{"compound": "cubic Co₂MnGa (110) grown on L21 Co₂MnAl (110)", "method": "r2SCAN+rVV10", "work of separation [J/m²]": 5.10, "shortest distance across [Å]": 2.45, "contact potential [eV]": -0.0211}
{"compound": "orthorhombic SrSnO₃ (010)/orthorhombic KNbO₃ (010) interface, coincidence cell 4", "method": "r2SCAN+rVV10 with HSE06 band edges", "valence offset (film less substrate) [eV]": -0.663, "conduction offset (film less substrate) [eV]": -0.380}
{"compound": "tetragonal AlGaAs₂ (112) [zincblende (110)] grown on cubic Si (100), coincidence cell 4", "method": "r2SCAN+rVV10", "shortest distance across [Å]": 2.32, "interface dipole [eV]": -0.149}
{"compound": "Bi(0001) on LaOBr(001) (matlockite structure)", "method": "r2SCAN+rVV10", "remark": "this method failed a lab check: a work of adhesion's change between two substrates", "work of separation [J/m²]": 0.260, "work of adhesion (at most twice the metal's surface energy) [J/m²]": 0.256, "contact angle [degrees]": 100}
{"compound": "MgIn2GeN4", "space_group": "I-42m", "method": "r²SCAN", "volume [Å³ per atom]": 13.6}
{"compound": "a-SiO₁.₇₁N₀.₁₉/4H-SiC insulator-semiconductor interface", "method": "r²SCAN", "remark": "a learned potential made the glass", "insulator density [g/cm³]": 2.29, "insulator's optical permittivity": 2.27}
{"compound": "tetragonal Sr₄P₂O (001) contacted by hexagonal YCu₅ (101̄0), coincidence cell 4", "method": "r2SCAN+rVV10 with HSE06 band edges", "remark": "this method failed a lab check: a barrier's change between two metals on one substrate", "electron barrier [eV]": 0.491, "hole barrier [eV]": 1.41}
{"compound": "Fdd2 Sr3P4(110) on Pmc21 AlInN2(100) [wurtzite (11-20)]", "method": "r2SCAN+rVV10 with HSE06 band edges", "valence offset (film less substrate) [eV]": 0.888, "conduction offset (film less substrate) [eV]": -0.126}
{"compound": "vertical Sb₂Te₃/ZrSeS heterostructure of monolayers", "method": "r2SCAN+rVV10 with HSE06 band edges", "electron barrier from the lower sheet into the upper [eV]": 0.276}
{"compound": "F-43m CdS(110) on C2/m HgCdO2(11-1)", "method": "r2SCAN+rVV10 with HSE06 band edges", "valence offset (film less substrate) [eV]": 0.155, "conduction offset (film less substrate) [eV]": 0.415}
{"compound": "Pm-3m NbRh3(100) on Fm-3m CaF2(111), fit 3", "method": "r2SCAN+rVV10", "shortest distance across [Å]": 2.12, "interface dipole [eV]": 1.94}
{"compound": "TiN (001)/N-terminated ε-TaN-type TaN (112̄1) stack", "method": "r2SCAN+rVV10", "work of separation [J/m²]": 2.13, "work of adhesion (at most twice the metal's surface energy) [J/m²]": 2.13, "contact angle [degrees]": 78.7, "spacing [Å]": 1.78}
{"compound": "TiAl (101)/tetragonal zirconia-type HfO₂ (101) stack", "method": "r2SCAN+rVV10", "spacing [Å]": 1.17}
{"compound": "I-4 Ni3P(101) on P-31m CaSb2O6(11-20)", "method": "r2SCAN+rVV10 with HSE06 band edges", "remark": "this method failed a lab check: a barrier's change between two metals on one substrate", "electron barrier [eV]": 1.33, "hole barrier [eV]": 3.48}
{"compound": "cubic InP (100) grown on tetragonal Hg₂GeSe₄ (001)", "method": "r2SCAN+rVV10", "work of separation [J/m²]": 1.09, "shortest distance across [Å]": 2.41, "interface dipole [eV]": 0.354}
{"compound": "α-ThSiO₄ (110) contacted by tetragonal W₅Si₃ (100)", "method": "r2SCAN+rVV10 with HSE06 band edges", "remark": "this method failed a lab check: a barrier's change between two metals on one substrate", "electron barrier [eV]": 2.15, "hole barrier [eV]": 4.65}
{"compound": "Si (001) with a PtSi overlayer, with interfacial In", "method": "r²SCAN", "interface energy [J/m²]": 0.858}
{"compound": "tetragonal TaP (001) grown on orthorhombic Sr₂Sn (100)", "method": "r2SCAN+rVV10", "shortest distance across [Å]": 2.91, "interface dipole [eV]": 2.91}
{"compound": "Pnma LaInO3(100) on F-43m GaAs(110)", "method": "r2SCAN+rVV10", "work of separation [J/m²]": 1.30, "shortest distance across [Å]": 1.95, "interface dipole [eV]": -1.07}
{"compound": "NiAs-type RhTe (101̄0) grown on cubic NbO (100)", "method": "r2SCAN+rVV10", "work of separation [J/m²]": 2.77, "shortest distance across [Å]": 2.61, "contact potential [eV]": 1.34}
{"compound": "P42/mnm MoO2(100) on Fd-3m ZrW2(110)", "method": "r2SCAN+rVV10", "work of separation [J/m²]": 3.39, "shortest distance across [Å]": 1.97, "contact potential [eV]": 2.60}
{"compound": "tetragonal Sn (100) grown on tetragonal TiSb₂ (110)", "method": "r2SCAN+rVV10", "work of separation [J/m²]": 1.60, "shortest distance across [Å]": 2.91, "contact potential [eV]": -0.671}
{"compound": "InAs0.1875P0.6875Sb0.125/GaSb on GaSb(001)", "method": "HSE06+SOC", "electron barrier from the first layer into the second [eV]": 0.565, "hole barrier from the first layer into the second [eV]": -0.576, "calculated first layer's gap [eV]": 0.600, "calculated second layer's gap [eV]": 0.589}
{"compound": "bcc Na (100) grown on L12 VIr₃ (100)", "method": "r2SCAN+rVV10", "work of separation [J/m²]": 1.91, "shortest distance across [Å]": 2.86, "contact potential [eV]": -2.49}